{"compound": "CaOCl", "system": "neutral chlorine vacancy in a sheet, 24 atoms/cell", "method": "DFT-HSE06", "remark": "doubtful", "E_vac − E_VBM [eV]": 7.68}
{"compound": "Bi₂InO₄F", "space_group": "C2/m", "system": "neutral native oxygen interstitial, 24-atom cell, chemical potentials of the pure elements", "method": "DFT (LDA)", "remark": "doubtful: it includes the strain energy of another functional's geometry", "E_form [eV]": 1.20}
{"compound": "BaCu₄As₂", "space_group": "R-3m", "system": "neutral barium vacancy, 28 atoms/cell", "method": "DFT-PBEsol", "mean radial displacement of the defect's first coordination shell (positive outward) [Å]": -0.010, "maximum displacement of a host atom from its unrelaxed position [Å]": 0.063}
{"compound": "Fe4RuSi7", "space_group": "I4/mmm", "system": "middle pair", "method": "DFT (LDA)", "DOS near E_F (about ±0.4 eV) [states/eV per atom]": 0.701, "net spin magnetic moment per cell [μB]": 0.011, "maximum local spin moment [μB]": 0.003}
{"compound": "InSiTe₃", "space_group": "P-31m", "method": "HSE06+D3(BJ)", "calculated widest band gap in the vicinity of the Fermi level [eV]": 0.949, "calculated gap between the highest occupied and lowest unoccupied levels [eV]": 0.949}
{"compound": "CsInBr3", "space_group": "R-3", "system": "(10-10) surface, 9.4 Å film", "method": "DFT-HSE06", "calculated E_gap [eV]": 1.97}
{"compound": "As₃Se₄", "space_group": "R-3m", "system": "ultrathin sheet, thickness 1 layer", "method": "vdW-DF3-opt1", "electron work function [eV]": 4.69}
{"compound": "Ag₃TeS₃F", "space_group": "R3m", "method": "DFT-PBEsol", "E_onset (α = 10 μm⁻¹) [eV]": 1.677, "spectral reflectance at 589 nm [%]": 28.82, "index of refraction at 589 nm": 2.973, "absorption index k at 589 nm": 0.961, "index of refraction at 193 nm": 2.172, "absorption index k at 193 nm": 1.071}
{"compound": "Hf₂CrRh", "space_group": "P4/mmm", "system": "neutral chromium vacancy, 32-atom cell, chemical potentials of the pure elements", "method": "DFT-PBEsol", "E_form [eV]": 1.36}
{"compound": "Sc₆Zn₂Cd₃Si", "space_group": "Amm2", "method": "DFT-HSE06", "DOS near E_F (about ±0.4 eV) [states/eV per atom]": 0.521, "excess enthalpy over a mechanical mixture of Cmmm Sc₆Zn₅Si and Cmmm Sc₆Cd₅Si [meV atom⁻¹]": 17.25}
{"compound": "SrRhGa₆", "space_group": "P4/mmm", "system": "neutral gallium vacancy (9-fold site), 32-atom cell, chemical potentials of the pure elements", "method": "DFT-PBEsol", "E_form [eV]": 1.75}
{"compound": "Ag₅Al", "system": "(11-20) slab, ~9 Å slab cut parallel to {110} of the cubic parent structure, with Cd occupying the outermost Ag sites", "method": "DFT-r2SCAN", "calculated E_gap [eV]": 0.00}
{"compound": "Ga₇P₃As₄", "space_group": "R3m", "method": "DFT-PBEsol", "VRH shear modulus G [GPa]": 47.15, "VRH Young's modulus [GPa]": 117.1, "C11 [GPa]": 146.4, "C12 [GPa]": 44.44}
{"compound": "Ga₄GeSb₂Se", "space_group": "I-42m", "method": "r²SCANh", "calculated widest band gap in the vicinity of the Fermi level [eV]": 0.840, "calculated gap between the highest occupied and lowest unoccupied levels [eV]": 0.840}
{"compound": "ceria (CeO₂)", "space_group": "Fm-3m", "system": "oxygen-site germanium, Ge doping level: 12.5%", "experiment": "undoped CeO2 (cubic, Fm-3m): band gap 3.2 eV", "method": "PBE0-1/3", "calculated widest band gap in the vicinity of the Fermi level [eV]": 2.465, "calculated gap between the highest occupied and lowest unoccupied levels [eV]": 2.314}
{"compound": "Ta2WN3", "space_group": "P31m", "system": "Nb substituting for Ta, 1 in 12", "method": "DFT-r2SCAN", "remark": "doubtful: the cell's symmetry or starting geometry may have kept it from a lower structure", "energy of substitution [eV]": -0.16}